Simulation summary

formula & case & theory & remark & lower limit of log10 of the uptake rate on TiN(100) over that on SiO2 (150 °C) & lower limit of log10 of the uptake rate on TiN(100) over that on SiO2 (250 °C) & upper limit of log10 of the uptake rate on TiN(100) over that on SiO2 (150 °C) & upper limit of log10 of the uptake rate on TiN(100) over that on SiO2 (250 °C) \\
\hline
bare TiN(100) versus amorphous SiO2 with 4.1 OH per nm² & initial uptake of tricarbonyl(1,3-cyclohexadiene)ruthenium after the inhibitor (dimethylamino)trimethylsilane (100 Pa; a layer with a one-molecule gap in each cell wherever it stays), precursor at 10 Pa & transition-state theory on r²SCAN+rVV10 (no better than guessing on published processes) & this method missed its lab check on sticking probabilities; first steps on ideal surfaces, not a film's selectivity; one patch of a glass that a learned potential made; the limits are for a further step that takes 1 s or no time; the slab has a lower form; this approach missed its lab check on selectivity; uptake on SiO2 is rough; uptake on TiN(100) may be too high & 16.8 & 13.3 & 19.4 & 19.6 \\